ωB97M-V//PBE0-D3(BJ) predicts that the gas-phase reaction Si(CH3)3(N(C(CH3)(NCH3))(CH3)) → Si(CH3)3(NC(CH3)(NCH3)) + CH3 (remark: not checked against measurements; a species has a lower, rearranged form) has a molar reaction enthalpy at 298 K of 337.9 kJ/mol.
PBE0-D3(BJ) gives the gas-phase reaction RuOF4 → RuF4 + O (remark: not checked against measurements) a molar reaction enthalpy at 298 K of 313.1 kJ/mol and a ΔS_rxn (298 K, 1 bar) of 168 J/(mol K).
ωB97M-V//PBE0-D3(BJ) gives the gas-phase reaction NbCl3 → NbCl2 + Cl (remark: not checked against measurements) a molar reaction enthalpy at 298 K of 420.3 kJ/mol.
CCSD(T)//PBE0-D3(BJ) predicts that the gas-phase reaction SiHCl3 → SiHCl2 + Cl (remark: not checked against measurements) has a molar reaction enthalpy at 298 K of 457.2 kJ/mol.